DFT results

| Crystal | Space group | Method | Result |
|---|---|---|---|
| Y3Zr2N4 | P-3m1 | HSE03 | density of states within about 0.4 eV of the Fermi energy 0.337 states/eV per atom |
| HfZr2S4Se2 | P-3m1 | DD-r2SCANH | computed largest gap near EF 1.417 eV; computed gap between the highest occupied and lowest unoccupied levels 1.417 eV |